DFT results

[MACE-MPA-0 (machine-learned potential)] TaIr3 [R-3m]: Debye temperature from elastic wave velocities = 407.4 K
[PBEsol] tetragonal Al4Ir2Fe [I4/mmm], lattice fixed to that of FeCo2Al4: Debye temperature from elastic wave velocities = 545.1 K